Calculated properties

r²SCAN gives Hf2MoSi2 [P4/mbm, No. 127] a modulus of rigidity (G) of 118 GPa and a Young's modulus of 292 GPa.